## uncovered, distorted (100) face of TaN in its cubic phase, surface Ta atom (bonded to 5 N, and to 2 C of the adsorbate; 0.6 Å below the adsorbate-free surface's top heavy atom; one of 2 alike) beside intact adsorbed pyridine, coverage 0.65 per nm²
PBEsol ΔSCF on r²SCAN+rVV10 geometries results
remark: its lab check passed, but had no case like this; the thin slab distorts; the surface is metastable, as it has a lower form; the slab is probably too thin, so it may be 0.4 eV off
core-level Ta 4f7/2 binding-energy shift (relative to the substrate's own line): -0.15 eV